Experimentally, Si (Fd-3m) has a shear modulus of 65 GPa (single crystal, approximate), a Young's modulus of 160 GPa (298 K), a C11 of 166 GPa (single crystal, 300 K), a C12 of 63.9 GPa (cubic, single crystal, 298 K) and a C44 of 80 GPa (cubic). At the DFT (PBE) level, diamond cubic Si (Fd-3m) shows a Voigt–Reuss–Hill shear modulus of 62.12 GPa, a VRH-averaged elastic modulus E of 151.1 GPa, a single-crystal elastic constant C11 of 152.6 GPa, a single-crystal elastic constant C12 of 56.70 GPa and a single-crystal elastic constant C44 of 73.89 GPa.
At the DFT (LDA) level, a two-dimensional (2D) nanosheet of NbS₂ (parallel bilayer, S-on-S stacking) shows a N(E) within ~0.2 eV of EF of 0.832 states/eV per atom.
At the DFT (LDA) level, trigonal LiInAu₂B₄C₄ (P3̄m1, no. 164) ((1,1) superlattice) shows a N(E) within ~0.4 eV of EF of 0.307 states/eV per atom.
According to PBEsol+D3(BJ), a two-dimensional (2D) nanosheet of GaSe (bilayer, 180° twist, Se above a hollow site) has a theoretical band gap of 1.55 eV.
At the PET-OMAD-S (machine-learned potential) level, AgAlSeS (P-4) (2 + 2 superlattice) shows a bulk modulus B of 64 GPa.
At the PET-OMAD-S (machine-learned potential) level, rhombohedral PbCdSeS (R3m, no. 160) shows a Voigt–Reuss–Hill shear modulus of 24.60 GPa, a VRH-averaged elastic modulus E of 65.26 GPa, a single-crystal elastic constant C11 of 92.85 GPa, a single-crystal elastic constant C12 of 47.73 GPa, a single-crystal elastic constant C13 of 47.66 GPa and a single-crystal elastic constant C33 of 91.37 GPa.
According to DFT (PBEsol), rhombohedral ZnHfO₃ (R3̄c, no. 167) has a theoretical band gap of 3.49 eV.
According to PET-OMAD-S (machine-learned potential), trigonal Cd₂ZnS₃ (P3m1, no. 156) has an average volume per atom of 22.8 Å^3/atom.